With rev-vdW-DF2, we obtain for Cu6/H-Si(111), with one H on every top Si atom (putative global minimum, unreacted with the surface) (remark: the same calculation in r2SCAN+rVV10 missed its lab check; an atom lies within the surface; includes the cost of raising sunken adatoms to the surface; includes a change of depth between the clusters; a larger cell may hold a lower, longer shape; rests on an intact structure that is metastable against reacting with the surface) a binding energy of one atom to the rest of the adsorbed cluster, relative to an isolated adatom (positive if bound) of 1.48 eV.